Computed values

Calculations on tricarbonyl(trimethylenemethane)ruthenium adsorbed on a full inhibitor layer of (dimethylamino)trimethylsilane (bound by SiMe3(NMe2) → SiC3H9* + C2H6N*; 1.2 per nm²), less one molecule per cell, on 0.50 ML O/W(110) in the (2×1) phase (3-fold hollow sites) (A = 1.70 nm² per cell) with r2SCAN+rVV10 (remark: not checked against measurements) yield a molecular adsorption energy (negative if bound) of -0.79 eV.

With rev-vdW-DF2//r2SCAN+rVV10, we obtain for hydridodimethylaluminium adsorbed on a full inhibitor layer of aniline (bound by aniline → C6H6N* + ½ H2; 4.5 per nm²), less one molecule per cell, on bare TiN(100) slab (A = 1.78 nm² per cell) (remark: not checked against measurements) a molecular adsorption energy (negative if bound) of -1.69 eV.

Calculations on bis(ethylcyclopentadienyl)ruthenium adsorbed on a full inhibitor layer of pinacolborane (bound by HBpin → BC6H12O2* + ½ H2; 2.5 per nm²), less one molecule per cell, on bare ruthenium(0001) (A = 1.57 nm² per cell) with optB88-vdW//r2SCAN+rVV10 (remark: not checked against measurements) yield a molecular adsorption energy (negative if bound) of -0.53 eV.

Calculations on MoCl5 adsorbed on (101) face of α-cristobalite (SiO2) bearing 4.9 OCH3 groups per square nanometer (A = 1.63 nm² per cell) with rev-vdW-DF2//r2SCAN+rVV10 (remark: not checked against measurements) yield a molecular adsorption energy (negative if bound) of -0.61 eV.

With rev-vdW-DF2//r2SCAN+rVV10, we obtain for bis(ethylcyclopentadienyl)ruthenium adsorbed on a full inhibitor layer of butanethiol (bound by BuSH → C4H9S* + ½ H2; 5.9 per nm²), less one molecule per cell, on bare copper(100) (A = 1.01 nm² per cell) (remark: not checked against measurements; crowded by its periodic images; the reference layer relaxed to a lower form) a molecular adsorption energy (negative if bound) of -0.64 eV.

Calculations on tetraisopropoxohafnium adsorbed on a full inhibitor layer of (dimethylamino)trimethylsilane (bound by SiMe3(NMe2) + H* → SiC3H9* + C2H7N; 2.5 per nm²), less one molecule per cell, on non-crystalline HfO2 with 6.7 surface OH groups per square nanometer (A = 1.19 nm² per cell) with rev-vdW-DF2//r2SCAN+rVV10 (remark: not checked against measurements; one patch of a glass that a learned potential made) yield a molecular adsorption energy (negative if bound) of -1.05 eV.